Computed values

compound, system, functional, remark, min. N-Ta bond distance [angstrom], largest bonded N–Ta distance [angstrom]
"distorted, bare (100) slab of cubic TaN", surface N atom (bonded to 5 Ta; level with the surface's top heavy atom; one of 4 alike), r2SCAN+rVV10, "the thin slab distorts; the surface is metastable, as it has a lower form", 2.15, 2.69